Computed values

We ran r2SCAN with HSE06 band edges on Sb on Ge's site in zinc-blende GeSi [F-43m] (with the pure elements as reservoirs) (remark: not checked against measurements) and found that its defect formation energy at mid-gap is 0.82 eV and its lowest-formation-energy charge state at midgap is 1 e.
We ran rev-vdW-DF2 on r2SCAN+rVV10 geometries on Sc single atom + V_S(top) + V_S(bottom), same column, in free-standing 1H-WS₂ monolayer (remark: not checked against measurements) and found that its penetration barrier through the sheet from the landing site is 5.10 eV.
We ran B2GP-PLYP-D3(BJ)//ωB97X-D3(BJ) on the gas-phase ion-pair formation e⁻ + Ru(allyl)Cl(CO) → RuCl(CO)⁻ + allyl⁺ + e⁻ (remark: not checked against measurements) and found that its thermochemical threshold Eth(0 K) is 8.96 eV.
We ran r²SCAN on an In atom (with a share of the trapped electrons; neighbours O at 2.14, 2.18 and 2.20 Å; nearest metal In at 2.84 Å; 4.04 Å from the defect) at interstitial H (charge -1; as a hydroxyl; nearest metals Zn at 2.5 Å, Zn at 2.6 Å, Zn at 2.6 Å, In at 2.9 Å and In at 2.9 Å) in amorphous InGaZnO_x (In/Ga/Zn molar ratio 5/1/3) (remark: not checked against measurements; a learned potential made the glass; metals trap two of the electrons, and in HSE06 such forms are almost never as stable as charge +1; includes a lasting rearrangement of the glass; without the cell's charged background, about 0.2 eV higher per unit of positive charge; with the core hole its sign may differ) and found that its ΔEB(In 1s, initial state) with respect to the pristine-film In average is 0.60 eV and its initial-state chemical shift of the In 1s XPS binding energy from the same atom's defect-free value is 0.45 eV.
We ran r2SCAN-D4//ωB97X-D3(BJ) on Br atom elimination from LaOBr upon gas-phase electron capture to leave the LaO⁻ anion (remark: not checked against measurements) and found that its thermochemical threshold Eth(0 K) is 3.61 eV.
When tetragonal (P42/nmc) ZrO2 with Ge on 6.25% of the cation sites, with the dopants filling adjacent cation planes in turn, normal to the polar phase's c axis (stress-free, Zr30Ge2O64 cell) is calculated with PBEsol (remark: the same calculation in r2SCAN+rVV10 missed its lab check), the mean strain-clamped static permittivity, electronic plus ionic is 40.1, the lowest principal static κ at fixed strain is 21.3, the intermediate principal value of the clamped static dielectric tensor is 48.0 and the largest eigenvalue of the static dielectric tensor at fixed strain is 51.0.
We ran CCSD(T)//PBE0-D3(BJ) on the gas-phase reaction Al(N(CH3)2)F2 → Al(N(CH3)2)F + F (remark: not checked against measurements) and found that its reaction enthalpy at 298 K is 658.3 kJ/mol.
When the reaction MoO2Cl2(g) + 2/9 (CH3)3CNH2(g) → Mo(s) + 8/9 CO2(g) + 1/9 N2(g) + 2 HCl(g) + 2/9 H2O(g) is calculated with r2SCAN+rVV10//rev-vdW-DF2 (remark: this method missed its lab check, putting depositions too far uphill), the ΔE_elec of reaction is 1.96 eV, the ΔG_rxn (200 °C, each gas at 1 bar) is 0.56 eV, the ΔG_rxn (300 °C, each gas at 1 bar) is 0.31 eV and the ΔG_rxn (400 °C, each gas at 1 bar) is 0.05 eV.
When the reaction O-[C3H9Si]* + MoCl5 → O-MoCl4* + [C3H9Si]Cl at a full inhibitor layer of (dimethylamino)trimethylsilane (bound by SiMe3(NMe2) + H* → SiC3H9* + C2H7N; 2.7 per nm²) on W native oxide, modeled as a-WO₃ with 4.1 OH/nm² (10 Pa gas pressure, 1.46 nm² cell) is calculated with transition-state theory on optB88-vdW//r2SCAN+rVV10 (remark: not checked against measurements; a surface atom is drawn up, over an unknown barrier; an unconfirmed saddle; one patch of a glass that a learned potential made; with estimated vibrations), the base-10 logarithm of the unimolecular rate constant from the adsorbed state in s⁻¹ at 400 °C is -5.5.
When Bi₉I₂ [P2₁/m, no. 11] (relaxed using the r2SCAN functional, b the shortest axis and c the longest) is calculated with r2SCAN + Boltzmann transport with a constant mean free path (remark: this method missed its lab check; without dispersion, so weakly bound layers or chains may lie too far apart; the mean Hall coefficient's sign depends on the scattering that is assumed; so anisotropic that a polycrystal's value can lie far from the mean), the low-field ordinary Hall constant at 295 K, averaged over field directions (positive if hole-like) is 8.57 ×10⁻¹⁰ m³/C.
When the gas-phase reaction Hf(OMe)4(C2H4) → Hf(OMe)4 + C2H4 is calculated with PBE0-D3(BJ) (remark: a ligand is only loosely held), the shortest Hf-C distance to the leaving ligand in the reactant is 3.585 Å, the r_max(Hf–C), leaving ligand, reactant is 3.591 Å, the total Wiberg-Mayer bond order to the leaving ligand is 0.04, the Bader charge of the leaving ligand in the reactant is 0.01 e and the De (frozen fragment geometries) is 18 kJ/mol.
We ran ωB97M-V//PBE0-D3(BJ) on gaseous IrO2 and found that its ground-state spin multiplicity (2S+1) is 2.